With HSE06, we obtain for PdAg$_2$ (Pnma) a density of electronic states g(E) within roughly 0.4 eV on either side of the Fermi level of 0.253 states/eV per atom. Calculations on niobium at the tantalum position (NbTa) in 2Ha-tantalum diselenide (1 in 8) with rVV10 (remark: doubtful: the cells may differ in a second way, such as a distortion that only some of them made, so their differences needn't come from the stated change) yield a density of electronic states g(E) within roughly 0.4 eV on either side of the Fermi level of 0.674 states/eV per atom.